First-principles data

Calculations on Zn$_{3}$CaO$_{4}$ (No. 115) with r²SCAN yield a hole effective mass (harmonic mean over directions) of 1.804 m₀. With HSE06+D3, we obtain for AgBS$_{2}$ (No. 15) (under biaxial strain of -3% in the (001) plane, other dimensions fixed) a calculated energy gap of 2.6 eV. Calculations on Zn2SeTe (P-4m2) (+1% uniaxial strain along [001]) with CHGNet 0.3.0 (machine-learned potential) yield a cell volume per atom of 27 Å3/atom. With r²SCAN, we obtain for Au$_{3}$NbTa (No. 63) a D(E) averaged from about 0.2 eV below to about 0.2 eV above E$_{F}$ of 0.610 states/eV per atom.